Simulation summary

With CHGNet 0.3.0+D3(BJ) (machine-learned potential), we obtain for ordered CdSe₀.₅S₀.₅ [P-4m2, tetragonal] (uniaxial strain ∥ [100]: +1%) an energy relative to the unstrained cell of 0.152 meV/atom and a uniaxial stress, positive in tension of 0.161 GPa.